DFT results

Crystal; Symmetry; Case; lab value; Method; Computed smallest direct gap [eV]
AgCd2AlS4; Pmn21; +1% biaxial strain in the (001) plane; -; HSE06@PBE; 2.592
h-ScN; -; started as wurtzite; ScN (rock-salt, Fm-3m): smallest direct gap 2.1 eV; GW (G₀W₀@PBE); 2.204
TaVO5; Pm, no. 6; -; -; HSE06; 2.701
Rb2SnGeBr6; P4/mmm; on the lattice of Rb2SnGeI6; -; PBEsol; 0.701
HfPtS2Se2; Pm, no. 6; +6.75% shear strain between [010] and [100]; -; PBE+D3(BJ); 0.632
Li5BiO; F-43m, no. 216; -; -; PBE0; 1.246
Ge3Si3N8; Pm; +3% uniaxial strain along [100]; -; PBE; 2.934
ordered W0.25Mo0.75S2; Imm2, no. 44; +2.4% biaxial strain in the (010) plane, other dimensions held; -; LDA; 1.161
BaCaGa4O8; Imm2, no. 44; +2% biaxial strain in the (001) plane, other dimensions held; -; HSE06@PBE; 4.817
Ga2SeS; P3m1; +2% uniaxial strain along [1-100], other dimensions held; -; HSE06@PBE; 1.665
MgZnSSe; P3m1, no. 156; on the lattice of CdZnSSe; -; LDA; 1.430
In3Ga4AlSe8; P3m1; +2% uniaxial strain along [1-100]; -; PBE+D3(BJ); 0.459